Computed values

Crystal & Space group & Theory & Eu spin moment [μ_B] \\
\hline
EuPO4 & P21/c & r²SCAN+D4 & 6.00 \\